Calculated properties

Crystal	Symmetry	Functional	Remark	Total magnetic moment per atom [μB per atom]
orthorhombic zinc hafnium nitride ZnHfN2	Pmc21, No. 26	PBEsol	-	0.00
trigonal platinum germanide Pt3Ge2	P-3m1, No. 164	PBEsol	-	0.00
rhombohedral Bi2Sb2Te	R-3m, No. 166	r2SCAN+rVV10	-	0.00
orthorhombic iron telluride Fe3Te	Pmmn, No. 59	r2SCAN	the magnetic order is undecided	2.05